Nb2WReSe8 (space group Pmm2), neutral Se vacancy (site 3 of 4), 24-atom cell, from the pure elements
functional: rVV10
energy of formation: 2.78 eV

Hg3Zn5S5Se3 (space group P3m1), neutral Se vacancy (next to 4 Zn), 48-atom cell
functional: r2SCANh
theoretical max. energy gap near EF: 0.899 eV
theoretical E_gap (HOMO-LUMO): 0.899 eV

Ge7S2Se4SnTe2 (space group I4mm)
functional: rMS-RPBEl
remark: doubtful: it includes the strain energy of another functional's geometry
energy of mixing ΔE_mix (reference states: Sn4SSe2Te and Ge4SSe2Te, both in space group P4mm): -3.108 meV per atom

Al3Ga2P5 (space group C2), (100) surface, 8.6 Å thick
functional: HSE06 hybrid DFT
E_vac − E_VBM: 5.63 eV

Ag2Au4Pd5 (space group P-1)
functional: r2SCAN meta-GGA
theoretical energy band gap: 0.00 eV

Al5Ni4Ru (space group P4/mmm), (110) surface, 4.1 Å thick
functional: MACE-MPA-0 (machine-learned potential)
surface energy γ: 1.75 J m-2

B4C2Rh4UY (space group Cmmm)
functional: HSE06 hybrid DFT
volume per atom: 12.1 Å3/atom

NaScS2 (space group R-3m), (11-20) surface, 7.4 Å film
functional: HSE06 hybrid DFT
average nearest-neighbor distance: 2.540 Å
geometric slab thickness excluding atomic radii: 5.865 Å
shortest interatomic distance d_min: 2.425 Å

HfInPd2 (space group P4/mmm), In_Pd⁰ defect, 32-atom supercell, elemental reference states
functional: MS-PBEl
remark: doubtful: it includes the strain energy of another functional's geometry
energy of formation: 1.54 eV

Se5Sr4Y (space group I4/m), Sr_i⁰ defect, 30-atom supercell, elemental reference states
functional: mBEEF
remark: doubtful: it includes the strain energy of another functional's geometry
energy of formation: 5.36 eV

HfP2Ti3 (space group I4mm)
functional: SevenNet-0 (machine-learned potential)
elastic tensor component C44: 60.46 GPa
ν_VRH: 0.317
longitudinal wave velocity of the polycrystalline aggregate: 5.797 km s⁻¹
polycrystalline transverse sound velocity: 3.000 km s⁻¹
Debye temperature ΘD from the average sound velocity: 401.6 K

Ag2In5Sn (space group Cm), (010) surface, 4.8 Å thick
functional: HSE06 hybrid DFT
remark: doubtful: it includes the strain energy of another functional's geometry
surface energy γ: 0.45 J m-2